Calculated properties

| formula | space group | system | functional | remark | result |
|---|---|---|---|---|---|
| hexagonal nickel germanide Ni<sub>7</sub>Ge | No. 187 | (0001) in-plane biaxial strain of +2.4% | PBEsol | - | out-of-plane strain ε<sub>⊥</sub> for the (0001) orientation -1.863 % |
| cubic TaC | - | ε<sub>biax</sub> = -3.6% in the (111) plane, all other strains zero | HSE12 | - | calculated electronic band gap 0.00 eV |
| La2Ti2SiO9 | C2/m | - | HLE16 | doubtful | directional harmonic mean hole mass ⟨1/m<sub>h</sub>*⟩⁻¹ 3.104 m₀ |
| In4AlN3As2 | Cm | +2% uniaxial strain along [010] | r2SCAN | - | calculated electronic band gap 0.00 eV |
| cubic scandium titanium telluride Sc<sub>4</sub>TiTe<sub>3</sub> | No. 221 | - | HSE06 | doubtful | max. atomic spin moment m<sub>s</sub> 1.515 μ_B |
| tetragonal Ta-Ti-W-Mo compound TaTiW<sub>2</sub>Mo<sub>2</sub> | No. 139 | - | r2SCAN+D3(BJ)-ATM | - | V/N 15.9 Å³ per atom |
| rhombohedral calcium bromide CaBr<sub>2</sub> | No. 166 | - | rev-vdW-DF2 | - | electron effective mass m* 0.86 m₀ |
| tetragonal tungsten molybdenum oxide W<sub>3</sub>MoO<sub>12</sub> | No. 107 | uniaxially strained by -2.4% along [100] | HSE06 | - | V/N 13.8 Å³ per atom |